Computed values

r2SCAN meta-GGA gives AgCa2Ni3Sb4 (space group P-4m2) a volume-normalised absorption cross-section of a small spherical particle in water over 400–700 nm of 20 μm²/μm³ and a volume-normalised absorption cross-section of a small spherical particle in water over 700–1350 nm of 8.5 μm²/μm³.